| Compound | Symmetry | Functional | Elastic stiffness coefficient c44 [GPa] |
|---|---|---|---|
| AlN2Y | P-6m2, No. 187 | PET-OMat-S (machine-learned potential) | 107.3 |